Calculated properties

r2SCAN predicts that UIrSi2 in Immm has a magnetization M of 0.52 Bohr magnetons per atom.
PBEsol gives AcRuCoO6 in P-31c a magnetization M of 0.22 Bohr magnetons per atom.
PBEsol gives EuLiTeF in P4/nmm a magnetization M of 1.75 Bohr magnetons per atom.
AM05 gives tetragonal TaMnPd6 in P4/mmm, tetragonal (under 10 GPa) a magnetization M of 0.56 Bohr magnetons per atom.
r2SCAN predicts that tetragonal VMnPd6 in P4/mmm, tetragonal has a magnetization M of 0.69 Bohr magnetons per atom.
r2SCAN gives beta-MnO2 in P42/mnm a magnetization M of 0.00 Bohr magnetons per atom.
rVV10 predicts that tetragonal IrSi4O10 in P4/ncc, tetragonal (at the lattice parameters of CoSi4O10) has a magnetization M of 0.20 Bohr magnetons per atom.
TASK gives tetragonal RaCrS2 in P4/nmm, tetragonal ((001) in-plane biaxial strain of +4.5%, no out-of-plane cell relaxation) a magnetization M of 1.00 Bohr magnetons per atom.
HSE06 gives rhombohedral PuGa in R-3m, rhombohedral (remark: not the ground state) a magnetization M of 2.39 Bohr magnetons per atom.
PBEsol gives tetragonal Mn3CoNi4 in P4/mmm, tetragonal (+1.5% biaxial strain parallel to (001)) a magnetization M of 1.07 Bohr magnetons per atom.
r2SCAN gives cubic Ni2AuAl in F-43m, cubic (at the lattice parameters of Ni2AuSn) a magnetization M of 0.00 Bohr magnetons per atom.
rMS-RPBEl gives SrTi2HfO6 in P-6m2 (on the lattice of SrAl2HfO6) a magnetization M of 0.19 Bohr magnetons per atom.